compound & case & theory & remark & result \\
\hline
N$_2$H$_4$* on O-precovered Ru(0001), 5.9 O nm⁻² & 1.02 nm² surface supercell & rev-vdW-DF2 & - & Bader charge on the adsorbate (net) 0.25 e; change in surface work function after adsorption -0.53 eV; maximum harmonic vibrational wavenumber of the adsorbate 3392 cm⁻¹ \\
amorphous InGaZnO4 of low density (5.24 g/cm³) & O atom (bonded to 2 In and 1 Zn; 3.41 Å from the defect) at an O vacancy holding one H (charge -1; as H on metal; the missing O was bonded to 1 In, 1 Ga and 1 Zn; nearest metals In at 1.5 Å, Ga at 1.7 Å, Zn at 1.9 Å, Zn at 3.4 Å and Zn at 3.4 Å) & DFT (r2SCAN) & not checked against measurements; a learned potential made the glass; metals trap two of the electrons, and in HSE06 such forms are almost never as stable as charge +1; without the cell's charged background, about 0.2 eV higher per unit of positive charge; with the core hole its sign may differ & initial-state oxygen 1s core-electron binding energy minus its mean value in the film without defects -0.36 eV; change in the atom's initial-state O 1s binding energy on introducing the defect -0.10 eV \\